First-principles data

r2SCAN predicts that V2MoCr [P4/mmm] has a density of states within about 0.4 eV of the Fermi energy of 0.896 states/eV per atom.

r2SCAN gives Sr2Ir2Si5Ge [Amm2] a density of states within about 0.4 eV of the Fermi energy of 0.351 states/eV per atom and a ΔE_mix vs. I4mm SrIrGe3 and I4mm SrIrSi3 of -7.814 meV per atom.

HSE06 gives Ge substituting for Mn in CuMn2S4 [I41/amd] (1 in 8) a density of states within about 0.4 eV of the Fermi energy of 0.240 states/eV per atom, a spin polarization ratio near the Fermi energy of 99.28 %, a total spin magnetic moment of the cell of 25 Bohr magnetons and a maximum atom-resolved spin moment of 4.152 Bohr magnetons.

LDA gives Ca4Sn2N [I41/amd] a density of states within about 0.4 eV of the Fermi energy of 0.484 states/eV per atom.